{"compound": "underdense amorphous InGaZnO4 of density 4.75 g/cm³", "system": "O atom (neighbours Ga at 2.00 Å (which has 4 O), In at 2.05 Å (4 O), In at 2.09 Å (6 O); 2.55 Å from the defect) at interstitial H (charge -1; as H on metal; nearest metals Ga at 1.7 Å, Zn at 1.8 Å, Ga at 3.1 Å, In at 3.4 Å and In at 3.5 Å)", "method": "r2SCAN", "remark": "such values missed their lab check; a learned potential made the glass; usually not the lowest form at this charge", "¹⁷O quadrupole coupling constant (C_Q) [MHz]": 5.62, "electric-field-gradient (EFG) asymmetry η": 0.52}